Simulation summary

gaseous Nb(NtBu)Cl3, name: (tert-butylimido)trichloroniobium | r²SCAN-D4//ωB97X-D3(BJ) (remark: not checked against measurements) | first vertical ionization energy 9.43 eV | ionization energy (adiabatic) 8.96 eV | E(neutral) − E(anion) with both at the neutral equilibrium geometry 0.91 eV | EA (adiabatic) 1.50 eV | vertical photodetachment energy of the anion 1.91 eV
gaseous CrO2HEt, name: ethylhydridodioxochromium | r²SCAN-D4//ωB97X-D3(BJ) (remark: not checked against measurements; the double hybrid and the other functionals disagree) | first vertical ionization energy 10.38 eV | adiabatic ionization energy (rearranged cation) 7.20 eV | E(neutral) − E(anion) with both at the neutral equilibrium geometry 0.60 eV | adiabatic EA (anion rearranges during geometry optimization) 2.36 eV | vertical detachment energy of the isomerized anion 2.90 eV
gaseous Ni(N2), name: (dinitrogen)nickel | r²SCAN-D4//ωB97X-D3(BJ) (remark: not checked against measurements) | first vertical ionization energy 7.67 eV | ionization energy (adiabatic) 7.69 eV | anion VDE (anion is a weakly bound complex of fragments) 1.10 eV
gaseous ReOF, name: fluorooxorhenium | CCSD(T)//ωB97X-D3(BJ) (remark: not checked against measurements) | first vertical ionization energy 9.13 eV | ionization energy (adiabatic) 9.11 eV | E(neutral) − E(anion) with both at the neutral equilibrium geometry 1.97 eV | EA (adiabatic) 2.32 eV | vertical photodetachment energy of the anion 2.40 eV
gaseous TiCl2Br, name: bromodichlorotitanium | PBE0-D3(BJ)//ωB97X-D3(BJ) | first vertical ionization energy 9.11 eV
gaseous FeCl2(CO), name: carbonyldichloroiron | B2GP-PLYP-D3(BJ)//ωB97X-D3(BJ) (remark: not checked against measurements) | first vertical ionization energy 9.75 eV | ionization energy (adiabatic) 9.53 eV
gaseous Mg(NMe2)(OH), name: (dimethylamido)(hydroxo)magnesium | r²SCAN-D4//ωB97X-D3(BJ) (remark: not checked against measurements) | first vertical ionization energy 7.35 eV | EA (adiabatic) 0.57 eV | vertical photodetachment energy of the anion 1.14 eV
gaseous Ge(O)H, name: hydridooxogermanium | r²SCAN-D4//ωB97X-D3(BJ) (remark: not checked against measurements) | first vertical ionization energy 9.89 eV | adiabatic ionization energy (rearranged cation) 5.92 eV | E(neutral) − E(anion) with both at the neutral equilibrium geometry 1.83 eV | EA (adiabatic) 2.02 eV | vertical photodetachment energy of the anion 2.06 eV
gaseous GaH3(PH3), name: trihydrido(phosphine)gallium | r²SCAN-D4//ωB97X-D3(BJ) (remark: not checked against measurements) | first vertical ionization energy 9.94 eV | first adiabatic ionization energy (cation fragmented but still loosely held together) 8.12 eV | adiabatic EA (anion rearranges during geometry optimization) 0.29 eV | vertical detachment energy of the isomerized anion 2.38 eV
gaseous SO2I2, name: diiododioxosulfur | CCSD(T)//ωB97X-D3(BJ) (remark: not checked against measurements) | first vertical ionization energy 9.96 eV | first adiabatic ionization energy (cation fragmented but still loosely held together) 7.94 eV | E(neutral) − E(anion) with both at the neutral equilibrium geometry 2.16 eV | EA (adiabatic) 3.38 eV | vertical photodetachment energy of the anion 3.89 eV
gaseous 1-C4H8, name: 1-butene | ωB97M-V//ωB97X-D3(BJ) | first vertical ionization energy 9.67 eV | ionization energy (adiabatic) 9.29 eV
gaseous Ga(NMe2)3, name: tris(dimethylamido)gallium | PBE0-D3(BJ)//ωB97X-D3(BJ) | first vertical ionization energy 7.28 eV
gaseous Ta(NtBu)(OH)2, name: (tert-butylimido)dihydroxotantalum | B2GP-PLYP-D3(BJ)//ωB97X-D3(BJ) (remark: not checked against measurements) | first vertical ionization energy 7.33 eV | ionization energy (adiabatic) 6.78 eV | E(neutral) − E(anion) with both at the neutral equilibrium geometry 0.79 eV | EA (adiabatic) 0.89 eV | vertical photodetachment energy of the anion 0.95 eV
gaseous MgHEt, name: ethylhydridomagnesium | PBE0-D3(BJ)//ωB97X-D3(BJ) (remark: not checked against measurements) | first vertical ionization energy 8.39 eV | ionization energy (adiabatic) 7.85 eV
gaseous La(vinyl)Cl2, name: dichloro(vinyl)lanthanum | PBE0-D3(BJ)//ωB97X-D3(BJ) (remark: not checked against measurements) | first vertical ionization energy 9.32 eV | adiabatic ionization energy (rearranged cation) 8.16 eV | E(neutral) − E(anion) with both at the neutral equilibrium geometry 0.98 eV | EA (adiabatic) 1.09 eV | vertical photodetachment energy of the anion 1.26 eV
gaseous AlO2, name: aluminium dioxide | ωB97M-V//ωB97X-D3(BJ) (remark: not checked against measurements) | first vertical ionization energy 10.32 eV | E(neutral) − E(anion) with both at the neutral equilibrium geometry 3.99 eV | EA (adiabatic) 4.16 eV | vertical photodetachment energy of the anion 4.32 eV